DFT results

MACE-MPA-0 (machine-learned potential) predicts that Sn3Si6C in Imm2, no. 44 has a V/N of 22.0 Å3/atom.
GW (G0W0 from r2SCAN) predicts that a neutral vacant Se site (site 8 of 8) in ordered In0.625Ga0.375Se in Pm, no. 6 (cell size N_atoms = 32) has a computed largest eigenvalue gap in the neighborhood of the Fermi level of 0.928 eV and a computed occupied-unoccupied gap of 0.928 eV.